Calculated properties

Within DFT-PBE, a (110)-oriented surface of FeCoNi$_2$ (Pmm2, #25) (4.1 Å thin film) is found to have a D(E) averaged from about 0.2 eV below to about 0.2 eV above E$_F$ of 1.131 states/eV per atom, a DOS spin polarization near E$_F$ of -66.29 % and a maximum spin magnetic moment on a single atom of 2.888 Bohr magnetons.

A freestanding sheet of iron selenide (P4/nmm, #129) (2L) was studied in vdW-DF-C09 (remark: doubtful), where its D(E) averaged from about 0.2 eV below to about 0.2 eV above E$_F$ equals 0.724 states/eV per atom.

Within DFT-PBE, the (11-20) surface of HfNbN2 (P-6m2) (9.1 Å film) is found to have a D(E) averaged from about 0.2 eV below to about 0.2 eV above E$_F$ of 0.504 states/eV per atom.

A freestanding sheet of yttrium monochloride (R-3m, #166) (1L nanosheet) was studied in r²SCAN+rVV10, where its D(E) averaged from about 0.2 eV below to about 0.2 eV above E$_F$ equals 1.797 states/eV per atom.

Within DFT-r2SCAN, a (010)-oriented surface of titanium monosilicide (Cmmm, #65) (8.4 Å thin film) is found to have a D(E) averaged from about 0.2 eV below to about 0.2 eV above E$_F$ of 0.734 states/eV per atom.

A (100)-oriented surface of PdAuSn$_8$ (C222, #21) (9.9 Å thin film) was studied in DFT-PBE, where its D(E) averaged from about 0.2 eV below to about 0.2 eV above E$_F$ equals 0.472 states/eV per atom.

A (110)-oriented surface of V$_2$W$_3$ (C2/m, #12) (8.2 Å thin film) was studied in DFT-PBEsol, where its D(E) averaged from about 0.2 eV below to about 0.2 eV above E$_F$ equals 0.937 states/eV per atom.

Within DFT-PBE, SrHg (Pm-3m, #221) is found to have a D(E) averaged from about 0.2 eV below to about 0.2 eV above E$_F$ of 0.686 states/eV per atom.